Relaxed structures from a DFT study of an In vacancy near the interface of HfO2 on In-terminated InAs(001)

They can include metastable forms and reference structures, such as a clean host or a free molecule. Learned potentials proposed many of the starting structures, and made any amorphous part.

A periodic cell (As40H2Hf42In47O95, charge +1), relaxed in r2SCAN:
226
Lattice="12.2171 0 0 0 12.2171 0 -0.5656 0.4822 28.2393" pbc="T T T"
O 4.097 2.833 0.012
O 1.108 0.033 0.239
In 11.835 3.084 0.346
In 9.219 11.938 0.346
In 8.638 6.905 0.415
In 2.698 6.639 0.82
As 0.874 10.961 1.46
As 7.184 5.09 1.587
As 10.585 8.006 1.674
As 7.311 10.877 1.724
As 10.239 1.684 1.766
As 4.7 2.519 1.798
As 1.087 4.8 1.769
As 4.447 8.183 1.851
In 5.663 0.297 2.965
In 8.668 3.375 3.15
In 2.761 9.801 3.064
In 8.917 9.417 3.248
In 11.833 0.194 3.308
In 2.676 3.313 3.282
In 11.838 6.377 3.326
In 5.708 6.451 3.363
As 1.264 8.037 4.62
As 7.171 1.809 4.665
As 10.272 4.811 4.746
As 1.175 1.757 4.779
As 4.178 4.886 4.83
As 7.379 7.901 4.795
As 4.311 11.079 4.765
As 10.327 10.944 4.867
In 2.748 0.296 6.331
In 8.747 0.318 6.274
In 11.874 3.319 6.292
In 5.757 3.35 6.307
In 2.682 6.494 6.292
In 11.944 9.398 6.3
In 5.818 9.466 6.275
In 8.84 6.358 6.354
As 10.375 1.757 7.81
As 1.178 4.899 7.827
As 4.297 7.925 7.827
As 10.419 7.865 7.845
As 1.278 10.904 7.839
As 4.249 1.826 7.873
As 7.293 4.846 7.862
As 7.346 10.939 7.874
In 11.915 0.182 9.326
In 8.892 3.328 9.322
In 5.768 0.243 9.362
In 2.718 3.373 9.384
In 5.776 6.386 9.406
In 2.798 9.396 9.427
In 8.903 9.363 9.41
In 11.913 6.389 9.459
As 1.192 1.753 10.848
As 7.375 1.773 10.79
As 10.344 4.852 10.943
As 10.57 10.767 10.931
As 4.231 4.897 10.971
As 7.352 7.84 10.982
As 1.273 7.888 11.015
As 4.355 10.879 10.955
In 8.887 12.326 12.165
In 2.745 0.211 12.345
In 5.918 3.365 12.307
In 11.86 3.247 12.38
In 8.855 6.333 12.59
In 2.725 6.381 12.633
In 5.903 9.388 12.579
In -0.077 9.403 12.739
As 4.443 1.709 13.667
As 10.2 1.698 13.75
As 7.68 10.844 13.921
As 1.203 4.616 14.028
As 7.319 4.7 14.132
As 10.54 7.678 14.169
As 4.271 7.966 14.176
As 1.491 11.083 14.226
In 5.951 12.382 15.126
In 11.807 0.427 15.327
In 3.049 3.182 15.264
In 8.523 2.722 15.535
In 11.489 5.546 15.544
In 5.569 6.096 15.496
In 9.377 9.493 15.672
In 3.246 9.721 15.964
O 3.902 4.907 16.113
O 11.065 10.794 16.08
O 10.072 4.117 16.186
O 5.152 10.818 16.251
O 6.694 1.696 16.462
O 2.767 1.72 16.658
O -0.118 1.975 16.822
H 8.228 9.32 16.948
O 9.442 1.668 17.229
O 1.611 9.242 17.326
O 10.945 8.317 17.627
O 11.821 5.319 17.732
O 5.655 6.311 17.667
O 8.484 6.495 17.679
O 4.17 9.025 17.841
Hf -0.243 10.078 17.753
Hf 10.74 3.193 17.87
Hf 1.484 1.655 18.064
Hf 3.909 5.279 18.12
Hf 5.723 10.336 18.194
Hf 5.877 1.795 18.306
O 0.835 11.909 18.313
O 4.75 3.354 18.362
Hf 10.287 6.681 18.535
O 4.947 12.261 18.529
O 2.327 3.9 18.62
O 7.574 11.361 18.562
O 2.329 6.517 18.74
O 10.164 10.869 18.674
Hf 9.118 0.464 18.839
Hf 7.126 6.766 19.007
O 6.954 8.841 19.021
Hf 2.622 8.644 19.104
O 9.789 4.555 19.211
O 7.587 1.994 19.309
O 0.155 3.043 19.251
Hf 0.811 5.123 19.489
O 2.606 1.258 19.742
O 10.067 2.08 19.695
O 0.522 9.574 19.688
Hf 8.679 9.914 19.753
O 2.948 10.554 19.799
O 9.057 7.721 19.906
O 11.807 6.823 20.003
O 7.285 5.046 20.123
O 4.41 5.108 20.113
O 4.372 7.87 20.233
Hf 3.525 3.205 20.278
O 5.384 10.411 20.258
Hf 8.517 3.453 20.376
Hf 1.271 11.479 20.421
O 5.071 1.859 20.462
Hf 4.279 12.083 20.491
O 11.768 12.486 20.598
O 9.008 11.803 20.814
O 2.191 4.889 21.072
Hf 11.594 2.332 21.155
O 1.885 7.812 21.178
Hf -0.006 8.38 21.281
O 10.269 9.48 21.255
O -0.211 4.496 21.422
Hf 3.51 6.488 21.489
O 6.921 7.266 21.528
Hf 5.661 8.871 21.523
O 7.726 9.707 21.726
O 2.693 12.137 21.887
O 5.862 12.294 21.902
O 1.246 2.464 22
O 9.803 3.206 22.034
O 7.009 3.256 22.047
Hf 8.93 7.906 22.048
O 8.919 5.802 22.126
Hf 10.615 11.458 22.1
O 0.462 10.413 22.172
O 3.747 2.915 22.321
Hf 6.926 5.265 22.319
Hf 5.528 1.908 22.606
O 5.032 5.57 22.603
O 11.224 1.105 22.737
O 10.925 7.369 22.654
Hf 10.642 5.05 22.82
O 4.271 8.021 22.824
Hf 1.513 4.388 22.955
Hf 7.231 11.38 23.147
Hf 2.383 1.352 23.341
O 5.658 10.072 23.252
O 2.825 5.795 23.477
O 9.128 12.203 23.512
O 0.186 5.581 23.89
O 6.798 1.05 24.038
O 8.73 8.035 24.038
O 10.886 10.479 23.997
O 4.188 1.045 24.084
Hf 9.952 1.884 24.069
O 11.255 3.438 24.158
O 6.846 5.314 24.387
Hf 0.768 10.512 24.353
O 1.021 12.554 24.433
O 2.062 3.151 24.48
Hf 4.623 6.107 24.532
Hf 4.314 9.248 24.576
O 9.938 5.676 24.683
O 0.505 8.472 24.677
O 8.498 3.045 24.841
Hf 10.713 7.763 24.802
O 2.776 10.523 24.783
O 7.877 10.463 24.95
O 5.834 7.759 25.05
O 3.32 7.597 25.37
O 10.759 0.906 25.61
Hf 9.714 11.189 25.612
Hf 11.688 4.7 25.741
Hf 7.51 8.564 25.707
Hf 8.334 4.898 25.805
Hf 7.037 1.849 25.878
O 4.246 4.659 25.954
O 5.187 10.367 26.006
Hf 1.444 7.235 26.071
O 9.979 9.095 26.139
O 11.621 6.71 26.246
Hf 3.986 12.165 26.202
O 1.437 5.173 26.306
O 0.093 10.932 26.266
O 2.419 1.33 26.416
Hf 2.487 3.42 26.443
O 8.268 0.531 26.522
Hf 0.435 0.762 26.492
O 8.17 6.756 26.604
O 5.345 1.287 26.663
O 0.329 2.948 26.866
O 7.029 3.69 26.886
O 10.097 4.356 26.975
H 2.959 6.497 27.597
O 7.002 8.911 27.636
O 9.99 11.186 27.642
O 1.028 8.359 27.651
In 5.329 4.463 27.819
In 11.477 9.643 27.915
O 3.705 11.436 27.95
In 5.246 10.042 28.212

A periodic cell (As40H2Hf42In47O95, charge -1), relaxed in r2SCAN:
226
Lattice="12.2171 0 0 0 12.2171 0 -0.5656 0.4822 28.2393" pbc="T T T"
O 1.13 0.035 0.219
In 5.891 3.088 0.347
In 11.832 3.135 0.354
In 8.582 6.82 0.419
In 9.221 11.954 0.422
In 2.756 6.554 0.753
As 0.973 10.963 1.448
As 4.358 1.346 1.63
As 10.607 7.885 1.648
As 7.311 4.904 1.722
As 10.331 1.674 1.826
As 1.25 4.694 1.803
As 4.54 8.065 1.828
As 7.354 10.852 1.82
In 2.947 9.81 2.998
In 3.05 3.095 3.071
In 9.014 9.353 3.223
In 11.978 0.196 3.328
In 5.955 0.322 3.35
In 8.87 3.401 3.274
In 11.999 6.326 3.295
In 5.866 6.378 3.384
As 1.397 8.028 4.589
As 1.369 1.764 4.739
As 4.286 4.787 4.772
As 10.477 4.812 4.835
As 7.487 7.872 4.834
As 10.449 10.892 4.846
As 7.469 1.823 4.883
As 4.438 10.973 4.87
In 2.791 6.422 6.221
In 2.83 0.238 6.327
In 5.85 3.325 6.339
In 12.065 3.265 6.3
In 12.057 9.35 6.278
In 8.961 0.231 6.38
In 8.954 6.328 6.376
In 5.924 9.381 6.353
As 1.303 4.883 7.847
As 4.369 7.834 7.845
As 10.548 1.736 7.864
As 4.329 1.784 7.881
As 7.39 4.827 7.892
As 10.52 7.852 7.864
As 1.358 10.862 7.856
As 7.454 10.893 7.926
In 8.991 3.291 9.322
In 5.851 0.215 9.368
In 2.816 3.342 9.395
In 5.862 6.345 9.437
In 2.878 9.344 9.418
In 8.998 9.323 9.447
In -0.187 12.357 9.373
In 12.006 6.364 9.46
As 7.447 1.758 10.795
As 1.28 1.74 10.877
As 10.413 4.842 10.945
As 4.296 4.877 10.996
As 7.411 7.827 11.01
As 1.336 7.876 11.035
As 10.636 10.755 10.967
As 4.418 10.851 10.953
In 8.921 12.294 12.188
In 5.975 3.341 12.311
In 11.915 3.23 12.38
In 2.819 12.403 12.357
In 8.905 6.308 12.595
In 2.781 6.368 12.649
In 5.962 9.392 12.599
In -0.027 9.393 12.754
As 4.5 1.694 13.678
As 10.217 1.711 13.739
As 1.237 4.611 14.032
As 7.742 10.812 13.959
As 7.333 4.712 14.139
As 10.579 7.667 14.169
As 4.301 7.98 14.184
As 1.513 11.095 14.233
In 6.008 12.365 15.129
In 11.808 0.44 15.324
In 3.084 3.174 15.251
In 8.515 2.733 15.519
In 11.508 5.545 15.534
In 5.584 6.111 15.516
In 9.446 9.395 15.786
In 3.234 9.742 15.961
O 3.913 4.913 16.087
O 11.076 10.802 16.06
O 10.061 4.14 16.155
O 5.148 10.834 16.247
O 6.676 1.706 16.467
O 2.713 1.716 16.624
O -0.156 2 16.809
H 8.153 9.33 16.923
O 9.41 1.702 17.211
O 1.572 9.261 17.321
O 10.871 8.361 17.576
O 11.778 5.368 17.708
O 5.616 6.332 17.675
O 8.427 6.544 17.68
O 4.131 9.062 17.828
Hf -0.254 10.131 17.762
Hf 10.698 3.227 17.858
Hf 1.448 1.698 18.047
Hf 3.867 5.28 18.105
Hf 5.681 10.373 18.204
Hf 5.835 1.811 18.304
O 4.692 3.353 18.325
O 0.785 11.94 18.296
Hf 10.234 6.721 18.527
O 7.528 11.399 18.544
O 4.897 12.287 18.53
O 2.269 3.911 18.573
O 10.114 10.889 18.631
O 2.293 6.537 18.713
Hf 9.079 0.491 18.824
Hf 7.075 6.808 19.028
O 6.912 8.885 19.029
Hf 2.581 8.674 19.101
O 0.101 3.086 19.228
O 9.74 4.593 19.18
O 7.545 2.019 19.304
Hf 0.76 5.158 19.465
O 2.575 1.273 19.707
O 10.025 2.12 19.671
O 0.463 9.611 19.686
Hf 8.637 9.956 19.759
O 2.898 10.585 19.788
O 9.023 7.769 19.898
O 11.76 6.865 19.984
O 4.354 5.102 20.079
O 7.238 5.076 20.108
O 4.348 7.901 20.192
Hf 3.442 3.212 20.284
O 5.338 10.455 20.266
Hf 8.463 3.488 20.361
Hf 1.228 11.509 20.438
O 5.017 1.893 20.467
Hf 4.231 12.123 20.505
O 11.728 12.523 20.586
O 8.995 11.845 20.763
O 2.129 4.919 21.007
Hf 11.541 2.369 21.142
O 1.842 7.861 21.121
O 10.23 9.525 21.247
Hf -0.056 8.42 21.291
O -0.286 4.531 21.416
Hf 3.457 6.516 21.434
O 6.889 7.309 21.505
Hf 5.619 8.905 21.519
O 7.688 9.763 21.727
O 1.234 2.501 21.865
O 2.638 12.175 21.874
O 5.802 12.34 21.932
O 9.73 3.236 22.012
O 6.959 3.287 22.049
O 8.874 5.855 22.092
Hf 8.883 7.959 22.059
Hf 10.569 11.507 22.101
O 0.416 10.443 22.17
O 3.697 2.967 22.316
Hf 6.899 5.295 22.341
O 5.001 5.637 22.526
Hf 5.466 1.955 22.638
O 11.191 1.155 22.738
O 10.868 7.419 22.658
Hf 10.558 5.072 22.837
O 4.207 8.084 22.775
Hf 1.426 4.444 22.908
Hf 7.155 11.423 23.215
Hf 2.303 1.434 23.334
O 2.73 5.877 23.34
O 5.616 10.087 23.259
O 9.049 12.261 23.443
O 0.091 5.61 23.874
O 8.663 8.078 24.044
O 10.838 10.579 23.995
O 4.104 1.089 24.079
O 6.714 1.074 24.094
Hf 9.873 1.9 24.074
O 11.134 3.469 24.147
O 1.812 3.157 24.378
O 6.842 5.333 24.365
Hf 0.706 10.551 24.396
Hf 4.529 6.104 24.451
O 1 12.59 24.453
Hf 4.265 9.254 24.579
O 9.841 5.682 24.699
O 0.412 8.515 24.685
Hf 10.64 7.755 24.826
O 2.731 10.546 24.82
O 8.424 3.043 24.905
O 7.854 10.507 24.984
O 5.772 7.777 25.052
O 3.226 7.608 25.282
O 4.152 4.452 25.376
O 10.703 0.924 25.594
Hf 11.62 4.7 25.738
Hf 7.427 8.593 25.723
Hf 9.701 11.22 25.673
Hf 8.22 4.883 25.887
Hf 6.977 1.86 25.951
O 5.177 10.368 26.001
Hf 1.379 7.266 26.079
O 9.965 9.127 26.142
O 1.375 5.214 26.224
Hf 3.9 12.176 26.201
Hf 2.613 3.594 26.345
O 11.56 6.717 26.259
O 0.022 10.994 26.271
O 2.426 1.434 26.427
Hf 0.433 0.879 26.491
O 8.231 0.551 26.598
O 8.119 6.787 26.592
O 5.288 1.257 26.732
O 0.172 2.966 26.844
O 6.915 3.662 26.994
O 10.023 4.415 27.016
H 2.882 6.668 27.41
O 0.976 8.371 27.685
O 6.974 8.89 27.679
O 9.966 11.186 27.698
In 11.47 9.657 27.937
O 3.626 11.36 27.909
O 3.448 4.147 27.985
In 5.246 10.075 28.235

A periodic cell (As40H2Hf42In47O95, charge +3), relaxed in r2SCAN:
226
Lattice="12.2171 0 0 0 12.2171 0 -0.5656 0.4822 28.2393" pbc="T T T"
In 5.804 9.493 0
In 11.825 3.026 0.23
In 8.636 6.831 0.397
In 9.322 11.944 0.37
In 2.753 6.622 0.743
As 2.786 12.194 0.835
As 7.24 4.892 1.564
As 10.633 7.994 1.565
As 1.095 4.795 1.661
As 7.352 10.846 1.687
As 10.426 1.589 1.817
As 4.501 8.094 1.892
As 1.31 10.573 1.956
In 8.812 3.293 3.125
In 8.999 9.3 3.217
In 11.815 6.335 3.252
In 5.892 6.355 3.302
In 12.037 12.27 3.316
In 2.486 3.534 3.448
In 2.85 9.267 3.563
In 6.148 12.13 3.578
As 1.295 1.667 4.808
As 7.408 1.791 4.819
As 10.352 4.734 4.75
As 4.339 4.789 4.785
As 7.46 7.832 4.809
As 10.424 10.847 4.83
As 1.236 7.681 4.875
As 4.354 10.894 4.972
In 11.937 3.237 6.319
In 8.935 0.172 6.382
In 5.82 3.249 6.388
In 2.782 6.234 6.439
In 8.913 6.273 6.369
In 5.951 9.311 6.429
In 11.968 9.303 6.365
In 2.823 0.241 6.461
As 10.48 1.687 7.87
As 1.224 4.734 7.928
As 7.358 4.784 7.881
As 4.356 7.788 7.881
As 10.456 7.774 7.89
As 1.321 10.815 7.866
As 7.456 10.85 7.947
As 4.328 1.757 7.954
In 8.951 3.263 9.353
In 11.991 12.313 9.393
In 5.855 12.374 9.418
In 2.774 3.265 9.496
In 5.852 6.296 9.476
In 11.971 6.321 9.502
In 2.85 9.305 9.456
In 8.976 9.264 9.496
As 7.434 1.718 10.815
As 1.238 1.664 10.912
As 4.274 4.84 11.011
As 10.384 4.8 10.96
As 1.309 7.836 11.039
As 7.39 7.78 11.031
As 10.621 10.705 10.976
As 4.403 10.805 10.962
In 8.922 12.257 12.201
In 5.964 3.31 12.327
In 11.895 3.197 12.398
In 2.806 12.35 12.38
In 8.898 6.28 12.621
In 5.944 9.348 12.617
In 2.763 6.341 12.662
In -0.034 9.359 12.78
As 4.481 1.666 13.671
As 10.205 1.683 13.742
As 1.234 4.578 14.022
As 7.721 10.784 13.954
As 7.328 4.685 14.136
As 10.568 7.652 14.177
As 4.276 7.957 14.181
As 1.503 11.063 14.247
In 5.997 12.351 15.12
In 11.81 0.435 15.321
In 3.091 3.165 15.251
In 8.523 2.724 15.516
In 11.524 5.534 15.521
In 5.58 6.096 15.487
In 9.431 9.415 15.756
In 3.236 9.724 15.96
O 10.079 4.13 16.146
O 3.909 4.909 16.089
O 11.074 10.801 16.058
O 5.148 10.811 16.237
O 6.691 1.698 16.443
O 2.778 1.72 16.651
O -0.118 2.005 16.793
H 8.202 9.343 16.96
O 9.443 1.686 17.196
O 1.583 9.261 17.322
O 5.627 6.346 17.646
O 8.454 6.537 17.638
O 10.899 8.363 17.58
O 11.808 5.357 17.703
Hf -0.248 10.121 17.744
Hf 10.73 3.217 17.836
O 4.137 9.049 17.84
Hf 1.478 1.692 18.039
Hf 3.885 5.309 18.092
Hf 5.686 10.363 18.186
Hf 5.849 1.816 18.274
O 4.726 3.382 18.345
O 0.814 11.945 18.298
Hf 10.256 6.712 18.492
O 7.538 11.401 18.542
O 4.912 12.287 18.511
O 2.305 3.928 18.588
O 10.129 10.9 18.64
O 2.308 6.548 18.729
Hf 9.088 0.499 18.806
Hf 7.1 6.81 18.974
O 6.921 8.879 18.995
Hf 2.585 8.68 19.1
O 0.131 3.082 19.224
O 9.76 4.594 19.162
O 7.564 2.033 19.266
Hf 0.787 5.16 19.457
O 2.593 1.3 19.72
O 10.04 2.121 19.659
O 0.489 9.616 19.68
Hf 8.643 9.958 19.717
O 2.914 10.593 19.788
O 9.026 7.758 19.866
O 11.771 6.865 19.965
O 4.383 5.146 20.085
O 7.246 5.081 20.084
Hf 3.51 3.237 20.243
O 4.326 7.927 20.244
Hf 8.49 3.497 20.322
O 5.349 10.446 20.26
O 5.067 1.892 20.434
Hf 1.242 11.525 20.405
Hf 4.25 12.122 20.472
O 11.73 12.522 20.57
O 8.977 11.842 20.781
O 2.167 4.909 21.037
Hf 11.558 2.374 21.115
O 1.836 7.842 21.169
Hf -0.055 8.407 21.249
O 10.219 9.524 21.23
O -0.267 4.553 21.391
Hf 3.466 6.518 21.463
O 6.865 7.307 21.479
Hf 5.609 8.914 21.532
O 7.669 9.752 21.718
O 1.214 2.526 21.933
O 2.661 12.194 21.864
O 5.84 12.332 21.892
O 9.751 3.243 22.001
O 6.989 3.289 22.018
Hf 8.876 7.946 21.998
O 8.867 5.843 22.074
Hf 10.57 11.497 22.065
O 0.409 10.462 22.151
O 3.754 2.897 22.301
Hf 6.876 5.31 22.258
Hf 5.542 1.954 22.57
O 4.982 5.591 22.571
O 10.858 7.423 22.627
O 11.17 1.148 22.699
Hf 10.58 5.104 22.786
Hf 1.438 4.477 22.917
O 4.246 8.049 22.854
Hf 7.184 11.397 23.129
Hf 2.36 1.461 23.274
O 5.592 10.129 23.289
O 2.765 5.868 23.428
O 9.07 12.22 23.488
O 0.106 5.659 23.856
Hf 9.866 1.945 23.98
O 8.631 8.058 23.979
O 10.836 10.521 24.004
O 4.138 1.015 24.117
O 6.742 1.076 24.057
O 11.159 3.504 24.134
O 6.82 5.389 24.334
Hf 0.742 10.569 24.287
O 0.972 12.63 24.314
O 2.001 3.238 24.382
Hf 4.588 6.188 24.484
O 0.438 8.555 24.639
Hf 4.267 9.286 24.598
O 9.856 5.736 24.659
O 2.744 10.598 24.689
Hf 10.628 7.854 24.762
O 8.417 3.043 24.852
O 7.752 10.53 24.982
O 5.786 7.855 25.107
O 3.241 7.666 25.332
O 10.661 0.957 25.537
Hf 9.639 11.203 25.592
Hf 11.598 4.811 25.699
Hf 7.546 8.582 25.712
O 4.219 4.737 25.841
Hf 8.249 4.914 25.762
Hf 7.004 1.831 25.905
Hf 1.364 7.343 26.031
Hf 3.881 12.315 26.019
O 9.75 9.134 26.053
O 11.535 6.83 26.219
O 4.895 10.449 26.229
O 0.16 11.053 26.234
Hf 0.372 0.927 26.255
O 2.4 1.492 26.258
O 1.348 5.312 26.263
Hf 2.446 3.596 26.401
O 8.237 0.524 26.597
O 8.11 6.747 26.605
O 5.302 1.23 26.701
O 0.238 3.073 26.717
O 6.926 3.692 26.85
O 10.03 4.408 26.97
H 2.993 6.566 27.508
O 10.101 11.213 27.636
O 1.057 8.441 27.664
O 6.981 8.893 27.672
In 5.191 4.346 27.819
O 3.135 11.676 27.919
In -0.439 9.967 28.049
O 0.704 0.889 28.232
O 3.353 3.585 28.155

A periodic cell (As40H2Hf42In47O95, charge +4, net moment 1 μB), relaxed in r2SCAN:
226
Lattice="12.2171 0 0 0 12.2171 0 -0.5656 0.4822 28.2393" pbc="T T T"
O 1.284 0.413 -0.003
In 5.801 9.493 -0.003
In 11.824 3.022 0.228
In 8.634 6.828 0.396
In 9.324 11.943 0.369
In 2.759 6.621 0.735
As 2.796 12.189 0.839
As 7.237 4.889 1.562
As 10.631 7.992 1.564
As 1.094 4.797 1.653
As 7.352 10.845 1.683
As 10.426 1.589 1.818
As 4.499 8.097 1.894
As 1.308 10.568 1.948
In 8.809 3.293 3.117
In 11.814 6.331 3.242
In 8.996 9.3 3.208
In 5.891 6.355 3.294
In 12.037 12.266 3.307
In 2.482 3.535 3.435
In 2.846 9.267 3.558
In 6.145 12.127 3.569
As 10.35 4.734 4.746
As 1.292 1.666 4.8
As 7.405 1.79 4.814
As 4.336 4.79 4.777
As 7.458 7.831 4.805
As 10.421 10.846 4.825
As 1.232 7.68 4.871
As 4.35 10.893 4.969
In 11.934 3.234 6.306
In 8.931 0.172 6.371
In 5.816 3.25 6.375
In 2.782 6.232 6.428
In 8.912 6.274 6.36
In 5.947 9.31 6.419
In 11.963 9.301 6.355
In 2.818 0.242 6.451
As 10.475 1.687 7.862
As 4.323 1.761 7.945
As 1.22 4.733 7.919
As 7.353 4.785 7.873
As 4.35 7.788 7.874
As 10.453 7.774 7.888
As 1.312 10.817 7.858
As 7.452 10.848 7.941
In 8.945 3.261 9.346
In 2.838 9.303 9.448
In 11.983 12.316 9.391
In 5.847 12.373 9.409
In 2.775 3.268 9.491
In 5.851 6.298 9.469
In 11.967 6.315 9.498
In 8.973 9.267 9.495
As 7.421 1.721 10.804
As 1.239 1.666 10.904
As 4.39 10.806 10.948
As 10.376 4.798 10.954
As 4.267 4.85 11.003
As 1.298 7.838 11.034
As 7.383 7.783 11.025
As 10.614 10.713 10.977
In 8.884 12.247 12.22
In 5.96 3.317 12.33
In 11.894 3.196 12.402
In 2.797 12.345 12.391
In 8.887 6.276 12.623
In 5.938 9.364 12.62
In 2.759 6.348 12.671
In -0.042 9.368 12.787
As 4.476 1.668 13.662
As 10.199 1.68 13.729
As 1.237 4.578 14.016
As 7.714 10.763 13.968
As 7.327 4.684 14.134
As 10.571 7.642 14.162
As 4.277 7.961 14.176
As 1.491 11.06 14.25
In 5.99 12.351 15.13
In 11.786 0.442 15.345
In 3.099 3.169 15.265
In 8.521 2.711 15.53
In 11.521 5.521 15.527
In 5.585 6.102 15.499
In 9.503 9.318 15.877
In 3.237 9.719 15.975
O 10.072 4.123 16.144
O 3.913 4.914 16.087
O 11.089 10.794 16.065
O 5.137 10.815 16.238
O 6.693 1.698 16.44
O 2.781 1.719 16.651
O -0.112 2.013 16.791
H 8.128 9.371 16.908
O 9.455 1.675 17.193
O 1.584 9.26 17.327
O 5.629 6.351 17.647
O 8.454 6.551 17.634
O 10.871 8.372 17.551
O 11.806 5.357 17.698
Hf 10.73 3.219 17.844
O 4.14 9.047 17.843
Hf -0.225 10.147 17.763
Hf 1.482 1.701 18.044
Hf 3.887 5.311 18.099
Hf 5.69 10.365 18.192
Hf 5.851 1.819 18.282
O 4.726 3.383 18.34
O 0.811 11.948 18.292
Hf 10.253 6.706 18.499
O 7.539 11.404 18.547
O 4.916 12.289 18.512
O 2.307 3.928 18.586
O 10.126 10.89 18.637
O 2.309 6.549 18.729
Hf 9.092 0.498 18.813
Hf 7.101 6.815 18.98
O 6.926 8.883 18.999
Hf 2.591 8.679 19.112
O 0.133 3.085 19.222
O 9.76 4.604 19.158
O 7.571 2.037 19.263
Hf 0.791 5.163 19.461
O 2.594 1.301 19.721
O 10.042 2.129 19.655
O 0.489 9.617 19.686
Hf 8.641 9.962 19.732
O 2.912 10.6 19.785
O 9.029 7.758 19.868
O 11.775 6.875 19.956
O 4.386 5.146 20.086
O 7.248 5.083 20.082
Hf 3.512 3.237 20.248
O 4.327 7.929 20.246
Hf 8.49 3.501 20.326
O 5.348 10.445 20.26
O 5.071 1.894 20.431
Hf 1.246 11.529 20.426
Hf 4.252 12.124 20.474
O 11.733 12.524 20.565
O 8.983 11.846 20.781
O 2.169 4.911 21.038
Hf 11.562 2.375 21.117
O 1.838 7.843 21.168
O 10.221 9.525 21.235
Hf -0.055 8.408 21.257
O -0.265 4.558 21.387
Hf 3.469 6.519 21.469
O 6.866 7.307 21.477
Hf 5.612 8.915 21.537
O 7.671 9.754 21.722
O 1.217 2.528 21.934
O 2.665 12.196 21.868
O 5.842 12.333 21.892
O 9.755 3.244 21.999
O 6.993 3.29 22.015
Hf 8.877 7.944 22.003
O 8.868 5.842 22.073
Hf 10.572 11.498 22.071
O 0.413 10.465 22.153
O 3.758 2.896 22.3
Hf 6.877 5.31 22.263
Hf 5.546 1.953 22.573
O 4.983 5.589 22.573
O 10.859 7.42 22.625
O 11.173 1.149 22.698
Hf 10.582 5.104 22.787
Hf 1.439 4.479 22.919
O 4.249 8.048 22.854
Hf 7.184 11.4 23.139
Hf 2.362 1.465 23.283
O 5.593 10.129 23.291
O 2.766 5.871 23.43
O 9.072 12.221 23.488
O 0.107 5.661 23.857
Hf 9.871 1.945 23.984
O 8.633 8.057 23.982
O 10.84 10.524 24.005
O 4.143 1.016 24.116
O 6.744 1.077 24.06
O 11.166 3.504 24.131
O 6.821 5.388 24.336
Hf 0.746 10.569 24.293
O 0.971 12.629 24.315
O 2.004 3.241 24.383
Hf 4.591 6.186 24.488
O 0.438 8.553 24.635
Hf 4.268 9.285 24.6
O 9.858 5.735 24.658
O 2.747 10.598 24.691
Hf 10.63 7.852 24.765
O 8.421 3.043 24.852
O 7.755 10.529 24.986
O 5.789 7.854 25.107
O 3.245 7.664 25.334
O 10.665 0.957 25.539
Hf 9.642 11.203 25.594
Hf 11.6 4.809 25.7
Hf 7.546 8.582 25.715
O 4.22 4.734 25.843
Hf 8.252 4.914 25.764
Hf 7.008 1.833 25.907
Hf 1.366 7.34 26.024
Hf 3.888 12.316 26.018
O 9.757 9.135 26.056
O 11.536 6.828 26.22
O 4.9 10.45 26.227
O 0.165 11.051 26.237
Hf 0.376 0.924 26.259
O 2.403 1.49 26.251
O 1.35 5.311 26.264
Hf 2.446 3.594 26.404
O 8.241 0.523 26.598
O 8.114 6.748 26.605
O 5.304 1.235 26.702
O 0.24 3.07 26.718
O 6.932 3.692 26.854
O 10.031 4.406 26.97
H 3.01 6.554 27.514
O 10.106 11.213 27.639
O 1.062 8.436 27.659
O 6.98 8.892 27.675
In 5.191 4.336 27.817
O 3.143 11.675 27.919
In -0.443 9.954 28.042
O 3.351 3.58 28.159
